DFT results

[MS0] Si2 V2 W1, (100) slab, about 10 Å thick (on the ordered crystal's own axes): density of states within about 0.2 eV of the Fermi level = 0.644 states/eV per atom
[r²SCAN] Mo9 Ta2 (P1̄), (0 0 1)-oriented surface, 13.6 Å film: density of states within about 0.2 eV of the Fermi level = 0.703 states/eV per atom
[r²SCAN] Rh1 Ru5 (R32): density of states within about 0.2 eV of the Fermi level = 0.868 states/eV per atom
[PBEsol] Au5 Pd4 Sc1 (P1̄), (0 0 1)-oriented surface, 18.2 Å film: density of states within about 0.2 eV of the Fermi level = 0.346 states/eV per atom